Y2(SeO4)3 (space group R-3c) by HSE -> computed VBM–CBM gap 6.39 eV
BaEuSiS4 (space group P21/m) by HSE -> computed VBM–CBM gap 2.27 eV
orthorhombic RuSe2 (space group No. 58) by HSE -> computed VBM–CBM gap 1.38 eV [measured: RuSe2 (Pa-3): band gap 0.9 eV]
monoclinic KV2SbO8 (space group No. 12) by HSE -> computed VBM–CBM gap 4.34 eV
trigonal BaRhSbO6 (space group No. 149) by HSE -> computed VBM–CBM gap 1.70 eV
NaGaCr2O8 (space group C2/m) by HSE -> computed VBM–CBM gap 3.61 eV
monoclinic Ti8Co2Bi (space group No. 12) by r²SCAN -> computed VBM–CBM gap 0.00 eV
cubic ordered BaHf0.5Zr0.5Se3 (space group No. 225) by HSE -> computed VBM–CBM gap 0.78 eV